[PBE] Ga2PSb (space group #31), (110)-oriented surface, 10.7 Å film: mean distance to the nearest neighbour = 2.433 Å, distance between the film's outermost nuclei = 9.255 Å, shortest distance between two atoms = 2.287 Å
[PBEsol] NbCoPb (space group #216), (110)-oriented surface, 4.2 Å film: mean distance to the nearest neighbour = 2.414 Å, distance between the film's outermost nuclei = 2.963 Å, shortest distance between two atoms = 2.265 Å
[PBEsol] AlBP2 (space group #8), (010)-oriented surface, 5.0 Å film: mean distance to the nearest neighbour = 2.032 Å, distance between the film's outermost nuclei = 4.082 Å, shortest distance between two atoms = 1.768 Å
[PBEsol] NiAs-type CrTe, (10-10)-oriented surface, 3.5 Å film: mean distance to the nearest neighbour = 2.765 Å, distance between the film's outermost nuclei = 2.239 Å, shortest distance between two atoms = 2.765 Å
[PBEsol] matlockite-type PbFBr, (100)-oriented surface, 4.1 Å film: mean distance to the nearest neighbour = 2.505 Å, distance between the film's outermost nuclei = 2.849 Å, shortest distance between two atoms = 2.286 Å
[PBEsol] Ca3Hg2 (space group #127), (100)-oriented surface, 4.2 Å film: mean distance to the nearest neighbour = 3.064 Å, distance between the film's outermost nuclei = 2.781 Å, shortest distance between two atoms = 3.036 Å
[PBE] cubic GaP, (110)-oriented surface, 11.7 Å film: mean distance to the nearest neighbour = 2.362 Å, distance between the film's outermost nuclei = 10.15 Å, shortest distance between two atoms = 2.343 Å
[PBE] Li2CuO2 (space group #71), (010)-oriented surface, 3.7 Å film: mean distance to the nearest neighbour = 1.881 Å, distance between the film's outermost nuclei = 1.834 Å, shortest distance between two atoms = 1.857 Å
[r2SCAN] monoclinic HfO2 (space group P21/c), (001) surface, 7.9 Å film: mean distance to the nearest neighbour = 1.987 Å, distance between the film's outermost nuclei = 7.196 Å, shortest distance between two atoms = 1.964 Å
[PBEsol] Fe5Ni (space group #65), (010)-oriented surface, 3.9 Å film: mean distance to the nearest neighbour = 2.381 Å, distance between the film's outermost nuclei = 1.947 Å, shortest distance between two atoms = 2.325 Å
[PBEsol] Sn2ZrPtS8, sheet: mean distance to the nearest neighbour = 2.455 Å, height between the outermost atoms = 3.014 Å, lattice constant a = 7.125 Å, lattice constant b = 12.58 Å, mean distance from Pt to its 6 nearest neighbours = 2.400 Å, mean distance from Zr to its 6 nearest neighbours = 2.570 Å
[PBEsol] YScInN3 (space group #107), (110)-oriented surface, 7.0 Å film: mean distance to the nearest neighbour = 2.234 Å, distance between the film's outermost nuclei = 4.786 Å, shortest distance between two atoms = 2.145 Å
[PBE] ZrWN2O2 (space group Pc), (010) surface, 15.3 Å film: mean distance to the nearest neighbour = 1.937 Å, distance between the film's outermost nuclei = 15.07 Å, shortest distance between two atoms = 1.773 Å
[PBE] NaBiS2 (space group #43), (100)-oriented surface, 6.1 Å film: mean distance to the nearest neighbour = 2.653 Å, distance between the film's outermost nuclei = 4.059 Å, shortest distance between two atoms = 2.510 Å
[PBEsol] BeTiCTe (space group R3m), (11-20) surface, 6.7 Å film (remark: doubtful: the cells may differ in a second way, such as a distortion that only some of them made, so their differences needn't come from the stated change): mean distance to the nearest neighbour = 2.021 Å, distance between the film's outermost nuclei = 7.914 Å, shortest distance between two atoms = 1.782 Å
[PBEsol] orthorhombic ZnSiN2 (space group Pna21), (100) surface, 7.9 Å film: mean distance to the nearest neighbour = 1.747 Å, distance between the film's outermost nuclei = 6.359 Å, shortest distance between two atoms = 1.646 Å
[PBEsol] PtPdSe2S2 (space group #14), (001)-oriented surface, 8.4 Å film: mean distance to the nearest neighbour = 2.278 Å, distance between the film's outermost nuclei = 6.793 Å, shortest distance between two atoms = 2.064 Å
[PBE] KLaTi2O6 (space group #121), (100)-oriented surface, 11.1 Å film: mean distance to the nearest neighbour = 2.007 Å, distance between the film's outermost nuclei = 10.39 Å, shortest distance between two atoms = 1.785 Å
[PBEsol] B20 AlPt (space group P213), (001) surface, 4.9 Å film: mean distance to the nearest neighbour = 2.505 Å, distance between the film's outermost nuclei = 3.112 Å, shortest distance between two atoms = 2.478 Å
[PBEsol] ZrCuSi2 (space group P4/nmm), (100) surface, 3.7 Å film: mean distance to the nearest neighbour = 2.364 Å, distance between the film's outermost nuclei = 2.822 Å, shortest distance between two atoms = 2.219 Å
[PBEsol] GaVC2 (space group #186), (11-20)-oriented surface, 8.2 Å film: mean distance to the nearest neighbour = 1.880 Å, distance between the film's outermost nuclei = 6.571 Å, shortest distance between two atoms = 1.767 Å
[PBE] trigonal LiNbO3, (11-20)-oriented surface, 7.8 Å film: mean distance to the nearest neighbour = 1.879 Å, distance between the film's outermost nuclei = 8.142 Å, shortest distance between two atoms = 1.767 Å
[PBEsol] LaCuOTe (space group #129), (100)-oriented surface, 4.1 Å film: mean distance to the nearest neighbour = 2.360 Å, distance between the film's outermost nuclei = 3.354 Å, shortest distance between two atoms = 2.242 Å
[r2SCAN] ZrTiO4 (space group C2/m), (110) surface, 7.4 Å film: mean distance to the nearest neighbour = 1.868 Å, distance between the film's outermost nuclei = 6.511 Å, shortest distance between two atoms = 1.745 Å
[PBEsol] CoNiSi4 (space group #166), (11-20)-oriented surface, 5.7 Å film: mean distance to the nearest neighbour = 2.296 Å, distance between the film's outermost nuclei = 3.833 Å, shortest distance between two atoms = 2.280 Å
[r2SCAN] NaCl-type ThS, (110)-oriented surface, 8.0 Å film: mean distance to the nearest neighbour = 2.822 Å, distance between the film's outermost nuclei = 6.170 Å, shortest distance between two atoms = 2.780 Å
[PBEsol] WMoSi4 (space group P21/m), (010) surface, 4.5 Å film: mean distance to the nearest neighbour = 2.527 Å, distance between the film's outermost nuclei = 2.659 Å, shortest distance between two atoms = 2.506 Å
[PBEsol] RhAl3 (space group #221), (111)-oriented surface, 8.9 Å film: mean distance to the nearest neighbour = 2.627 Å, distance between the film's outermost nuclei = 6.884 Å, shortest distance between two atoms = 2.581 Å
[PBE] CoCu2 (space group I4/mmm), (001) surface, 16.9 Å film: mean distance to the nearest neighbour = 2.497 Å, distance between the film's outermost nuclei = 14.91 Å, shortest distance between two atoms = 2.497 Å
[PBE] Li6TeO6 (space group R-3), (10-11) surface, 10.0 Å film: mean distance to the nearest neighbour = 1.924 Å, distance between the film's outermost nuclei = 8.577 Å, shortest distance between two atoms = 1.853 Å
[PBEsol] RuVO4 (space group #14), (010)-oriented surface, 7.2 Å film: mean distance to the nearest neighbour = 1.839 Å, distance between the film's outermost nuclei = 6.443 Å, shortest distance between two atoms = 1.692 Å
[PBEsol] PbGeSSe (space group #31), (010)-oriented surface, 11.5 Å film: mean distance to the nearest neighbour = 2.615 Å, distance between the film's outermost nuclei = 8.515 Å, shortest distance between two atoms = 2.465 Å